First-principles data

CH3NHCH adsorbed on Rh(111) by rev-vdW-DF2 -> total net Bader charge summed over the adsorbate atoms -0.08 e, work function change upon adsorption at one adsorbate per 1.01 nm² -0.95 eV, highest unscaled harmonic adsorbate frequency ω$_{max}$ 3303 cm-1